Computed values

At the DFT-r2SCAN level, Ni₄SnSb (space group P4mm) shows a DOS near E_F (about ±0.2 eV) of 0.690 states/eV per atom, a modulus of rigidity (Hill average) of 50.56 GPa, an isotropic Young's modulus in the Voigt–Reuss–Hill (VRH) scheme of 136.1 GPa, a C11 of 194.7 GPa, a C12 of 108.2 GPa and a C13 of 118.7 GPa.